Simulation summary

According to DFT-PBEsol, Fe4Se3S3 (R32) (remark: doubtful: the cell and its end members may not have kept one structure) has an energy of mixing from Fe2Se3 and Fe2S3 in the R-3c structure of 16.13 meV/atom.